ordered AlP$_{0.75}$As$_{0.25}$ [No. 115] by PET-OMat-S+D3(BJ) (machine-learned potential) (remark: without LO-TO splitting) => highest phonon wavenumber at q = 0 (without LO–TO splitting) 468 cm⁻¹
GaP [P-6m2] by DFT (PBE) => mean density of states in a window of roughly ±0.2 eV centred on E$_{F}$ 0.369 states/eV per atom, average band velocity magnitude at E$_{F}$ 10.61 10⁵ m/s, energy difference ΔE with respect to the wurtzite phase 531.4 meV/atom